Calculated properties

Formula & Space group & Theory & Result \\
\hline
Y-Ir-Zn compound Y3Ir2Zn & P4/mmm, No. 123 & DFT (r2SCAN) & width of hyperbolic range 0.25 eV; mean interband ε2 from 800 to 2500 nm 30 \\
K2NaSbF6 & P21/c & hybrid DFT (HSE06) & theoretical least direct gap 5.50 eV; theoretical band gap with spin-orbit coupling 5.31 eV; theoretical least direct gap with spin-orbit coupling 5.37 eV \\
Ba-Ca-Ga compound BaCa2Ga2 & C2/m, No. 12 & DFT (r2SCAN) & formation energy -0.4 eV/atom \\
Fe-Ni-Pd compound FeNi6Pd & P4/mmm, No. 123 & DFT (r2SCAN) & states at the Fermi level 0.81 per eV per atom \\
Ba-Pd-Au compound BaPd3Au2 & P6/mmm, No. 191 & DFT (r2SCAN) & volume 21 Å³/atom \\
rubidium sodium copper bromide (Rb2NaCu2Br6) & C2/m, No. 12 & r²SCAN+U+rVV10 & formation energy -1.2 eV/atom \\
C10H12N4O4 & P21, No. 4 & r²SCAN+rVV10 & electrons per atom (filled shells, C 2p) 2.5; band centre from the valence band top (filled shells, C 2p) -5.52 eV; electrons per atom (filled shells, H 1s) 0.6; band centre from the valence band top (filled shells, H 1s) -5.77 eV; electrons per atom (filled shells, O 2p) 4.7; band centre from the valence band top (filled shells, O 2p) -3.25 eV \\
PuZnPN & R-3m & DFT (r2SCAN) & resistivity times mean free path along worst axis 110 ×10⁻¹⁶ Ω m²; spin polarisation of current 100 % \\
Mg-Mn-Rh-Ga compound MgMnRh4Ga2 & P4/mmm, No. 123 & DFT (r2SCAN) & volume 14 Å³/atom \\
Mg4NiIn & C2/c & DFT (r2SCAN) & volume 20 Å³/atom \\
KAuPSe2S & C2/m, No. 12 & r²SCAN+rVV10 & mean Bader basin volume (K) 21.6 Å³; mean Bader basin volume (Au) 29.2 Å³; mean Bader basin volume (P) 13.1 Å³; mean Bader basin volume (Se) 29.6 Å³; mean Bader basin volume (S) 32.2 Å³ \\
Li6PaO6 & R-3m & hybrid DFT (HSE06) & theoretical gap of one spin 5.66 eV \\
silver chromium disulfide & P63/mmc, No. 194 & DFT (r2SCAN) & theoretical least direct gap slope with log volume 1.55 eV; log moment slope with log volume 0.48; hydrostatic bulk modulus 70.7 GPa \\
Ca2CdP2 & Cmc21 & DFT (r2SCAN) & field gradient Vzz (Cd) 5.93 ×10²¹ V/m²; field gradient's asymmetry (Cd) 0.59 \\
tribarium tungstate & P-1, No. 2 & DFT (r2SCAN) & elastic constant (C44) 12.7 GPa; elastic constant (C55) 39.5 GPa; elastic constant (C66) 42.4 GPa; elastic constant (C14) 5.5 GPa; elastic constant (C15) -10.1 GPa; elastic constant (C16) -5.0 GPa \\
MgPd2Zn5 & Pbam & DFT (r2SCAN) & mean Bader basin volume (Mg) 5.4 Å³; mean Bader basin volume (Pd) 19.7 Å³; mean Bader basin volume (Zn) 14.0 Å³ \\